ωB97M-V//ωB97X-D3(BJ) gives the gas-phase dissociation CF3C≡CH⁺ → CF3CC⁺ (rearranged) + H (parent molecule: 3,3,3-trifluoropropyne) (remark: not checked against measurements) a dissociation energy at 0 K of 4.01 eV. ωB97M-V//ωB97X-D3(BJ) gives the gas-phase dissociation ZrCl2(NEt2)⁻ → ZrCl2 + NEt2⁻ (remark: not checked against measurements) a dissociation energy at 0 K of 4.25 eV. ωB97M-V//ωB97X-D3(BJ) gives the gas-phase dissociation PdH(acac)⁻ → PdH + acac⁻ (acac: acetylacetonato) (remark: not checked against measurements) a dissociation energy at 0 K of 1.40 eV. ωB97M-V//ωB97X-D3(BJ) predicts that the gas-phase dissociation Ga(NEtMe)2⁻ → Ga(NEtMe) + NEtMe⁻ (remark: not checked against measurements) has a dissociation energy at 0 K of 2.08 eV.